We ran PBEsol on r2SCAN+rVV10 geometries on an unsupported 5-cation-layer HfO2 (101) slab cleaved from the tetragonal P42/nmc phase ((a, b, c) = (3.6, 3.6, 5.2) Å for indexing, 2:1 F-for-O exchange on both faces, 1 O replaced per face per 45 Å² cell) (remark: not checked against measurements; the bare film is only metastable; it may have no barrier to the lower form; only metastable) and found that its reaction energy ΔE_r of the pristine film with HF, releasing H2O, per O replaced by 2 F (negative if favourable) is -2.391 eV.

When a free-standing Hf0.5Zr0.5O2 slab (parent phase: monoclinic P21/c, orientation: (001), cation layers: 2) (hafnium and zirconium occupying alternate planes, 2 H2O added to each face of the 27 Å² cell) is calculated with LDA on r2SCAN+rVV10 geometries (remark: the same calculation in r2SCAN+rVV10 missed its lab check; the bare film is only metastable), the E_ads per H2O on the clean slab (negative if exothermic) is -2.050 eV.